Pt2Co2SiGe (P4mm), Ga substituting for Si, 1 in 4
functional: HSE06 hybrid DFT
electronic DOS in a window of about ±0.4 eV centered on the Fermi energy: 0.187 states/eV per atom
near-EF spin polarization: -33.24 %
total spin moment ms of the cell: 8.799 Bohr magnetons
maximum spin magnetic moment on a single atom: 1.659 Bohr magnetons

TiHf₂NbO₈ (Pmm2), substitutional Ta on the Hf site (site 2 of 2), 1 in every 4 substituted
functional: r2SCAN meta-GGA
electronic DOS in a window of about ±0.4 eV centered on the Fermi energy: 0.133 states/eV per atom

SrGeF (R-3m)
functional: DFT (PBEsol)
ΘD (elastic): 330.4 K

HfZr₂CN₂ (I4/mmm)
functional: MS0
electronic DOS in a window of about ±0.2 eV centered on the Fermi energy: 0.250 states/eV per atom

La₂Fe₂In (P4/mbm), substitutional Sn on the In site, 1 in every 6 substituted
functional: DFT (PBEsol)
electronic DOS in a window of about ±0.4 eV centered on the Fermi energy: 1.031 states/eV per atom
near-EF spin polarization: -28.16 %
total spin moment ms of the cell: 18.82 Bohr magnetons
maximum spin magnetic moment on a single atom: 1.870 Bohr magnetons

HgGeSe (Pmn2₁)
functional: r2SCAN meta-GGA
remark: doubtful: it relaxed to a cell whose proportions differ from the given one's by over 8%
volume: 27.8 Å³/atom

Ga₅Al₂As₆Sb (Cm), neutral antisite Sb on the As sublattice (site 6 of 6), periodic cell with 42 atoms
functional: HSE06 hybrid DFT
calculated largest gap near EF: 0.692 eV
calculated E_LUMO − E_HOMO: 0.692 eV

VW₈ (I4/mmm)
functional: DFT (PBEsol)
formation energy from the elements: -0.04 eV per atom

Pt₄Cu₃Al (C2/m), substitutional Co on the Pt site, 1 in every 16 substituted
functional: r²SCAN+rVV10
remark: doubtful: it includes the strain energy of another functional's geometry
substitutional energy: 0.96 eV

MgAl₂Se₄ (P-42m), neutral antisite Se on the Mg sublattice, 28-atom host supercell, chemical potentials taken from the elemental phases
functional: SCAN
remark: doubtful: it includes the strain energy of another functional's geometry
defect formation energy: 4.24 eV

Zr5NO2 (C2/c), (110) surface, 9.8 Å film
functional: DFT (PBEsol)
vacuum work function: 3.16 eV

In2AlGa5As6Sb2 (P3m1), far pair
functional: HSE06 hybrid DFT
remark: doubtful: it includes the strain energy of another functional's geometry
pairwise interaction energy ΔE_int (positive = repulsive): -0.192 eV